Calculated properties

Calculations on a neutral N interstitial in GeSi2N4 (Cc) (28-atom cell) with WC yield a net spin magnetic moment per cell of 1 μ_B and a max. atomic spin moment m_s of 0.169 μ_B. Calculations on a N atom occupying an O lattice site (N_O) (site 1 of 3) in O5Ta2 (P2/m) (site fraction 1/20) with DFT-PBE yield a net spin magnetic moment per cell of 1 μ_B and a max. atomic spin moment m_s of 0.505 μ_B. Calculations on a N atom occupying an O lattice site (N_O) (next to 1 Cd and 3 Zn) in CdO2Zn (P3m1) (12.5% N-doped) with RPBE (remark: doubtful) yield a net spin magnetic moment per cell of 0.987 μ_B and a max. atomic spin moment m_s of 0.477 μ_B. Calculations on a N atom occupying an O lattice site (N_O) (10-fold site) in HfO4Zr (P-4m2) (12.5% N-doped) with DFT-PBE yield a net spin magnetic moment per cell of 1 μ_B and a max. atomic spin moment m_s of 0.613 μ_B.